PBE+U run on FeV₃O₄F₄ in Ama2, #40 finished: mean atomic volume = 11.6 Å3/atom
PET-MAD-S 1.6 (machine-learned potential) run on LaPdAl₃ intermetallic in I4mm, #107 finished: elastic tensor component C44 = 44.46 GPa, polycrystalline Poisson's ratio ν (Hill average) = 0.295, aggregate compressional wave velocity VP = 4.854 km/s, polycrystalline transverse sound velocity = 2.619 km/s, Debye characteristic temperature from elastic data = 318.7 K
PBEsol run on SnPtSe4, sheet, +1% biaxial strain in its plane finished: E_vac − E_CBM = 4.66 eV
GFN1-xTB (tight binding) run on Ge3Si5 in Cm, +3% uniaxial strain along [100] finished: mean atomic volume = 23.2 Å3/atom
PET-OMat-S (machine-learned potential) run on Mn₃Ni₃Ge₂ (manganese nickel germanide) in Amm2, #38 finished: mean atomic volume = 11.8 Å3/atom
r²SCAN run on Sn₃C₂Si in Cm, #8 finished: D_calc = 5.805 g/cm³, mean distance to the closest neighbouring atom = 2.057 Å, a-axis length = 13.08 Å, length of lattice vector b = 2.748 Å, lattice parameter c = 7.568 Å, conventional unit cell angle β = 120.8 degrees
PBE+U run on Gd4Ni3Al16 in P4/mmm finished: mean atomic volume = 17.9 Å3/atom
r²SCAN run on Zr₃Si₅C₄Ge₄ in P3m1, #156, at 5 gigapascals finished: mean atomic volume = 16.7 Å3/atom
LAK run on LaLu₂AlO₆ (lanthanum lutetium aluminum oxide) in P3m1, #156 finished: calculated direct gap Eg,dir = 3.804 eV
GFN1-xTB (tight binding) run on SnSi₇C₈ in P3m1, #156, -1.2% equibiaxial strain in (0001) finished: mean atomic volume = 11.3 Å3/atom
HSE06 run on AlTlPAs in P3m1, #156 finished: calculated direct gap Eg,dir = 0.843 eV
PBE run on In₂SeS, 2D slab, biaxially strained in plane by +1.2% (remark: doubtful) finished: E_vac − E_CBM = 4.72 eV
HSE06@PBE run on InSe (indium selenide), 2D slab finished: E_vac − E_CBM = 4.37 eV
PBE run on TiCaO₂Se in Amm2, #38, at 10 gigapascals finished: mean atomic volume = 15.0 Å3/atom
MACE-MPA-0 (machine-learned potential) run on GaInNAs in R3m, #160, -1% equibiaxial strain in (0001) finished: mean atomic volume = 19.2 Å3/atom
r²SCAN run on FeTaO₄ (iron tantalum oxide) in C2/m, #12 finished: minimum nearest-neighbour distance for Fe = 1.880 Å